Calculated properties

When the gas-phase dissociation GaMe(OAc) → GaMe + OAc is calculated with CCSD(T)//ωB97X-D3(BJ) (remark: not checked against measurements), the D_0 is 3.15 eV.